We ran r2SCAN+rVV10 on ZrCl4 adsorbed on Cu(100), with half a layer of Cl in fourfold hollows (c(2×2)) (coverage 0.99 per nm², intact) and found that its shortest bond from adsorbate Zr to surface Cl is 3.44 Å and its largest change in Zr-Cl bond length on adsorption is 0.009 Å.